{"compound": "a bilayer of MoSSe (S-Mo-Se from the bottom) on MoSSe (Se-Mo-S from the bottom) sliding from AbA BcB to AbA CaC stacking", "system": "at +2% biaxial strain, sites lettered from the bottom, anions in capitals", "method": "rev-vdW-DF2", "remark": "not checked against measurements; sensitive to the choice of valence shells", "γDW (shear, Frenkel-Kontorova) [eV/nm]": 0.921, "tensile DW energy (FK model) [eV/nm]": 1.486, "tensile soliton width (Frenkel-Kontorova model) [nm]": 5.52}
{"compound": "bilayer of MoSiGeN4 (N-Ge-N-Mo-N-Si-N from the bottom) on MoSiGeN4 (N-Si-N-Mo-N-Ge-N from the bottom) sliding from AbBcBbA BcCaCcB to AbBcBbA CaAbAaC stacking", "system": "stacking listed bottom to top, anions in uppercase", "method": "LDA", "remark": "not checked against measurements", "γDW (shear, Frenkel-Kontorova) [eV/nm]": 1.472, "tensile DW energy (FK model) [eV/nm]": 2.509, "tensile soliton width (Frenkel-Kontorova model) [nm]": 12.09}
{"compound": "parallel two-layer GaS with the top layer sliding from BccB to CaaC over an AbbA bottom layer", "system": "strain: +2% biaxial, stacking order: bottom → top, anions: uppercase", "method": "optB86b-vdW", "remark": "not checked against measurements", "γDW (shear, Frenkel-Kontorova) [eV/nm]": 0.702, "tensile DW energy (FK model) [eV/nm]": 1.108, "tensile soliton width (Frenkel-Kontorova model) [nm]": 6.30}
{"compound": "bilayer of H-WSTe (Te-W-S from the bottom) on H-WSTe (S-W-Te from the bottom) sliding from AbA BcB to AbA CaC stacking", "system": "stacking listed bottom to top, anions in uppercase", "method": "optB86b-vdW", "remark": "not checked against measurements; sensitive to the choice of valence shells", "γDW (shear, Frenkel-Kontorova) [eV/nm]": 0.887, "tensile DW energy (FK model) [eV/nm]": 1.376, "tensile soliton width (Frenkel-Kontorova model) [nm]": 6.84}
{"compound": "an antiparallel bilayer of CdBr2 sliding from AbC AcB to AbC BaC stacking", "system": "sites lettered from the bottom, anions in capitals", "method": "r2SCAN+rVV10", "remark": "not checked against measurements", "γDW (shear, Frenkel-Kontorova) [eV/nm]": 0.398, "tensile DW energy (FK model) [eV/nm]": 0.688, "tensile soliton width (Frenkel-Kontorova model) [nm]": 5.10}
{"compound": "antiparallel ZnI2 bilayer (CdI2 structure type) for the AbC AcB-to-AbC BaC sliding transition", "system": "stacking listed bottom to top, anions in uppercase", "method": "optB86b-vdW", "remark": "not checked against measurements; sensitive to the choice of valence shells", "γDW (shear, Frenkel-Kontorova) [eV/nm]": 0.422, "tensile DW energy (FK model) [eV/nm]": 0.768, "tensile soliton width (Frenkel-Kontorova model) [nm]": 5.22}
{"compound": "bilayer of WSSe (Se-W-S from the bottom) over WSSe (S-W-Se from the bottom) along the sliding path from AbA BcB to AbA CaC", "system": "layers pressed together at 2 GPa, registry given from bottom to top, anions as capital letters", "method": "LDA", "remark": "not checked against measurements", "γDW (shear, Frenkel-Kontorova) [eV/nm]": 1.385, "tensile DW energy (FK model) [eV/nm]": 2.173, "tensile soliton width (Frenkel-Kontorova model) [nm]": 4.76}
{"compound": "sliding parallel WSi2N4 bilayer, from AbBcBbA BcCaCcB to AbBcBbA CaAbAaC stacking", "system": "strain: +4% biaxial, stacking order: bottom → top, anions: uppercase", "method": "r2SCAN+rVV10", "remark": "not checked against measurements", "γDW (shear, Frenkel-Kontorova) [eV/nm]": 1.832, "tensile DW energy (FK model) [eV/nm]": 2.913, "tensile soliton width (Frenkel-Kontorova model) [nm]": 9.90}